Sc at the Ga position adjacent to Li at the Ga position in α-gallium nitride (charge -2, Cs symmetry, local vibrational mode: the 2nd highest of 9, mostly of atoms other than the defect's Li) was studied in HSE06 at r2SCAN's lattice (remark: may lie within the host's longitudinal optical band), where its vibrational frequency in the harmonic approximation equals 764 cm-1.
The band of the O-H stretch of hydrogen-bonded OH bonded to two Zr (2 modes per cell) at the reacting site before the step O-H* + HfCl4 → O-HfCl3* + HCl on hydroxylated m-ZrO2(001) with 7.5 bridging OH/nm² (1.1 nm² supercell) was studied in DFT-PBEsol (remark: such values missed their lab check in r2SCAN+rVV10), where its ω_harm (intensity-weighted mean) equals 3313 cm-1.
Within rev-vdW-DF2, the band of the umbrella of CH3 bonded to three Ru (one mode per cell) at the reacting site after the step AlMe2(OiPr) → AlMe(OiPr)* + Me* on clean Ru(0001) surface (1.0 nm² supercell) (remark: such values missed their lab check in r2SCAN+rVV10; the product may have lower forms) is found to have a vibrational frequency in the harmonic approximation of 1162 cm-1.
Within rev-vdW-DF2, the band of the twist of CH2 bonded to C and Ru (mixed with the rock of CH2 bonded to C and Ru; the lower in wavenumber of 2 such; one mode per cell) at the reacting site after the step Ru(dmbd)(CO)3 → Ru(dmbd)(CO)2* + CO (dmbd = 2,3-dimethylbutadiene) on β-Si3N4(0001) with 6.0 NH2 and 6.0 NH per nm² (1.5 nm² cell) (remark: such values missed their lab check in r2SCAN+rVV10; the product may have lower forms) is found to have a vibrational frequency in the harmonic approximation of 754 cm-1.
Within r2SCAN+rVV10, the band of the skeletal bend at CH bonded to two C and Hf (the 2nd highest in wavenumber of 3 such; 2 modes per cell) at the reacting site after the step Si-H* + Hf(MeCp)2Me(OMe) → Si-Hf(MeCp)2(OMe)* + CH4 on Si(100)-(2×1) with the dangling bond of each dimer atom saturated by H (1.2 nm² supercell) (remark: the product may have lower forms) is found to have an ω_harm (intensity-weighted mean) of 625 cm-1.
Within r2SCAN+rVV10, the band of the C-C stretch of CH bonded to two C and Ru (mixed with the bend of CH bonded to two C and Ru; scissor of CH2 bonded to two C; one mode per cell) at the reacting site after the step Ru(chd)(CO)3 → Ru(chd)(CO)2* + CO (chd = 1,3-cyclohexadiene) on hydroxylated α-Al2O3(0001) with a bridging OH density of 15.3 nm⁻² (1.4 nm² supercell) (remark: such values missed their lab check in r2SCAN+rVV10; the product may have lower forms) is found to have a vibrational frequency in the harmonic approximation of 1471 cm-1.
Within rev-vdW-DF2, the band of the umbrella of CH3 bonded to C (2 modes per cell) at the reacting site after the step ZnEt2 → ZnEt* + Et* on clean Rh(111) surface (1.0 nm² supercell) (remark: such values missed their lab check in r2SCAN+rVV10; the product may have lower forms) is found to have an ω_harm (intensity-weighted mean) of 1355 cm-1.
The band of the bend of OH bonded to Mo (the higher in wavenumber of 2 such; one mode per cell) at the reacting site after the step O-MoCl3(OH)* + H2O → O-MoCl2(OH)2* + HCl (earlier: MoCl5 binds at O-H and loses Cl as HCl, then H2O replaces the grafted group's Cl with OH, releasing HCl) on α-cristobalite SiO2(101) with 4.9 single silanols per nm² (1.6 nm² cell) was studied in r2SCAN+rVV10 (remark: such values missed their lab check in r2SCAN+rVV10; the product may have lower forms), where its vibrational frequency in the harmonic approximation equals 1131 cm-1 and its ω_harm (D in place of H) equals 827 cm-1.
H at an interstitial site adjacent to B at the C position in 3C-silicon carbide in No. 216 (3C polytype, charge 0, C2v symmetry, local vibrational mode: the 3rd highest of 3, in a phonon gap) was studied in DFT (r2SCAN) (remark: its lab check passed, but had no case like this), where its vibrational frequency in the harmonic approximation equals 722 cm-1 and its harmonic frequency with the defect's H replaced by D equals 702 cm-1.
O at the Se position adjacent to O at the Se position in 2H-tungsten diselenide (2H polytype, at the measured lattice, charge 0, D3h symmetry, local vibrational mode: the highest of 4, shared by the defect's O and O) was studied in DFT (r2SCAN), where its vibrational frequency in the harmonic approximation equals 672 cm-1 and its harmonic wavenumber ν̃ of the doubly ¹⁸O-labelled defect (both ¹⁶O replaced) equals 634 cm-1.
Within r2SCAN+rVV10, the band of the rock of CH3 bonded to Si (the 3rd highest in wavenumber of 3 such; one mode per cell) at the reacting site after the step O-H* + SiMe3(NMe2) → O-SiMe3* + HNMe2 on Si0.5Ge0.5(100), with OH on each dimer's Si and H on its Ge, on alternate sides of the row (1.2 nm² cell) (remark: one random arrangement of the alloy; the product may have lower forms) is found to have a vibrational frequency in the harmonic approximation of 688 cm-1 and an ω_harm (D in place of H) of 516 cm-1.
The band of the bend of OH bonded to Hf and In (the higher in wavenumber of 2 such; one mode per cell) at the reacting site before the step O-HfCl3* + H2O → O-HfCl2(OH)* + HCl (earlier: HfCl4 binds at O-H and loses Cl as HCl) on amorphous InGaZnO4 with 6.9 OH per nm² (1.2 nm² cell) was studied in rev-vdW-DF2 (remark: such values missed their lab check in r2SCAN+rVV10; one small patch, and a learned potential made the glass; other bonds also changed, which the equation doesn't show), where its vibrational frequency in the harmonic approximation equals 1188 cm-1.